Compound	Symmetry	System	Theory	Remark	Result
4H-SiC	P63mc	Sc on Si's site next to Sc on Si's site, on the quasi-cubic site of Si and the quasi-cubic site of Si, net spin 1 μB at charge -1 and 0 μB at charge -2	DD-r²SCAN	the pair isn't bound at some charges; such barriers missed their lab check, and real ones can be far lower	non-radiative hole-capture barrier by Marcus theory, starting from charge state -2 0.36 eV
c-Si	-	Al_Si-Pt_Si, total magnetization (μB): 0 for q = +1, 1 for q = 0	r²SCAN	such barriers missed their lab check, and real ones can be far lower	Marcus-theory energy barrier to electron capture, initial charge +1 0.64 eV; classical barrier for hole capture at charge state 0 (configuration-coordinate diagram) 0.04 eV; non-radiative hole-capture barrier by Marcus theory, starting from charge state 0 0.03 eV
anatase (TiO2)	-	N_O, total magnetic moment 1 μB for q = +6 and 0 μB for q = +5, metastable configuration at q = +5	DD-r²SCAN	it has rearranged away from the named sites; one charge is never the lowest (negative U); an unsure charge correction; the host also self-traps holes; such barriers missed their lab check, and real ones can be far lower	non-radiative hole-capture barrier by Marcus theory, starting from charge state +5 0.00 eV